Simulation summary

With r²SCAN, we obtain for CuO₆TaV (P1) (remark: not the ground state) a net magnetic moment μ of 0.11 μB per atom.
Calculations on Mn5Fe (Cmmm) with EV93 yield a net magnetic moment μ of 3.49 μB per atom.